First-principles data

HSE06, on the structure from r2SCAN predicts that tetragonal Ni2 O8 Pb1 V2 (I4<sub>1</sub>cd) has an electronic permittivity of 4.82. r2SCANh gives trigonal Ba3 Ga3 Nb1 O14 Si2 (P321) an electronic permittivity of 3.27, a lowest optical vibration at Γ of 83 cm⁻¹ and a highest vibration at Γ, with the longitudinal shift of 1041 cm⁻¹. r2SCANh predicts that rhombohedral Ba3 O8 Ta2 (R-3m) has an electronic permittivity of 3.36, a lowest optical vibration at Γ of -47 cm⁻¹ and a highest vibration at Γ, with the longitudinal shift of 899 cm⁻¹. r2SCANh gives titanite-type CaGe2O5 (C2/c) an electronic permittivity of 3.39, a lowest optical vibration at Γ of 85 cm⁻¹ and a highest vibration at Γ, with the longitudinal shift of 896 cm⁻¹. r2SCANh gives orthorhombic Lu1 Rb1 Se3 Zn1 (Cmcm) an electronic permittivity of 4.80, a lowest optical vibration at Γ of 37 cm⁻¹ and a highest vibration at Γ, with the longitudinal shift of 249 cm⁻¹. PBEsol+U, on the structure from r2SCAN gives orthorhombic Ca3 Mo2 O7 (Cmc2<sub>1</sub>) an electronic permittivity of 5.84. r²SCAN gives rhombohedral B1 N1 O1 Sr1 (R-3c) an electronic permittivity of 3.58, a lowest optical vibration at Γ of 10 cm⁻¹, a highest vibration at Γ, with the longitudinal shift of 1390 cm⁻¹ and a mean frequency of the polar vibrations of 10 cm⁻¹. r²SCAN predicts that monoclinic Al5 Sb3 Te3 (Cm) has an electronic permittivity of 8.82, a lowest optical vibration at Γ of 50 cm⁻¹, a highest vibration at Γ, with the longitudinal shift of 353 cm⁻¹ and a mean frequency of the polar vibrations of 225 cm⁻¹.